[DD-RSH-CAM] 2H-WSe2 (P63/mmc), B on W's site (remark: this method missed its lab check): highest thermodynamically stable charge state = 0.00 e, lower end of the stable charge-state range = -2 e
[DD-RSH-CAM] diamond cubic Si (Fd-3m), As on Si's site (remark: a further charge may be stable; this method missed its lab check): highest thermodynamically stable charge state = 1 e, lower end of the stable charge-state range = 0.00 e
[r²SCAN with HSE06 band edges] zinc-blende ZnSe, interstitial Cu atom (remark: a lower state may be missing): highest thermodynamically stable charge state = 1 e, lower end of the stable charge-state range = 0.00 e
[r²SCAN with HSE06 band edges] 3C-carborundum (F-43m, cubic), interstitial As atom (remark: a lower state may be missing; the guest may have taken a host atom's site; a further charge may be stable): highest thermodynamically stable charge state = 5 e
[HSE06] monoclinic zirconium oxide, Si-for-O substitution, 4e Wyckoff site with mixed coordination by zirconium (3) and oxygen (1), ⟨d⟩ = 2.21 Å over all neighbours: highest thermodynamically stable charge state = 6 e
[HSE06] Al7N8Sc (Cm, monoclinic), Mo-for-Sc substitution, ordered alloy: highest thermodynamically stable charge state = 3 e
[DD-RSH-CAM] HfZrO4 (P21), B on Hf's site, an ordered alloy (remark: the carriers may be the host's own; a charge may not be stable; this method missed its lab check): highest thermodynamically stable charge state = 3 e
[r²SCAN with HSE06 band edges] wurtzite zinc(II) oxide (P63mc, hexagonal), Sn-for-Zn substitution (remark: a further charge may be stable): highest thermodynamically stable charge state = 2 e, lower end of the stable charge-state range = 0.00 e
[r²SCAN with HSE06 band edges] hexagonal lanthanum(III) oxide, Y-for-La substitution (remark: the carriers may be the host's own; a charge may not be stable): highest thermodynamically stable charge state = 2 e
[DD-RSH-CAM] ZnInGaO4 (IGZO) (R3m, rhombohedral), Si-for-Ga substitution (remark: a further charge may be stable; this method missed its lab check): highest thermodynamically stable charge state = 1 e, lower end of the stable charge-state range = 0.00 e
[HSE06] zinc-blende InP (F-43m), interstitial Au (remark: a lower state may be missing; this method missed its lab check): highest thermodynamically stable charge state = 1 e, lower end of the stable charge-state range = 0.00 e
[r²SCAN with HSE06 band edges] YAG (yttrium aluminum garnet), Si-for-Y substitution (remark: this method missed its lab check): highest thermodynamically stable charge state = 1 e, lower end of the stable charge-state range = -1 e